We ran r2SCAN+rVV10 on tetragonal (P42/nmc) Hf0.5Zr0.5O2 with Ti on 6.25% of the cation sites (clamped to the polar phase's (001) plane at +1% biaxial strain, in its own lowest orientation, one quasi-random Hf15Zr15Ti2O64 cell) (remark: the tetragonal cell is distorted, and is tetragonal only on average) and found that its CN_eff(Ti) is 4.5, its mean Ti bond length is 1.900 Å, its CN_eff(Hf) is 6.1, its mean Hf bond length is 2.113 Å, its CN_eff(Zr) is 6.4 and its mean Zr bond length is 2.139 Å.